DFT results

crystal & space group & theory & net magnetic moment μ [μB/atom] \\
\hline
KPd3Bi4 & P-3m1, #164 & r²SCAN+rVV10 & 0.00 \\